Simulation summary

* PtRuZrSc (#216): PET-OMat-S (machine-learned potential) formation energy -0.84 eV/atom